First-principles data

When InMe3 adsorbed on diamond(111), with one H on each top C atom (coverage 1.14 per nm², intact) is calculated with r²SCAN+rVV10, the d_min(In_ads···H_surf), nonbonded is 2.54 Å.